DFT results

ZnBe2S2Se (space group Cmc2_1, #36) / DFT-PBEsol / hole eff. mass (directional harmonic avg.): 0.463 mₑ
Na2LiAu3C6 (space group R32) / LAK / lowest photon energy hν with α ≥ 10 μm⁻¹: 2.717 eV / optical reflectivity at a wavelength of 589 nm: 17.28 % / refractive index n (λ = 589 nm): 2.423 / imaginary refractive index (589 nm): 0.001 / refractive index n (λ = 193 nm): 1.282 / imaginary refractive index (193 nm): 0.726
Ga4Rh2Sc (space group R-3m, #166) / DFT-r2SCAN / compression modulus: 136 GPa
Pd5Co (space group P-62m, #189), parallel spin alignment / DFT-r2SCAN / net magnetization: 0.7 μB per atom
Ga2CuPS2 (space group I-4m2, #119), under uniaxial strain of +4.5% in the [001] direction / revTPSS / conduction-band effective mass: 0.14 mₑ
Hf2CSe (space group P6_3/mmc, #194), +2.4% isotropic strain within the (0001) plane / DFT-r2SCAN / ε⊥ (normal to the (0001) plane): -1.385 %
montroydite (HgO) (space group Pnma) / r2SCAN+rVV10 / conduction-band effective mass: 1.11 mₑ
MnKAs (space group P4/nmm, #129), 4.5 GPa / PBEsol+SOC / near-Fermi-level density of states (DOS, window half-width ≈ 0.2 eV): 0.540 states/eV per atom / maximum local spin moment: 1.607 μ_B / largest single-atom μ_orb (magnitude): 0.028 μ_B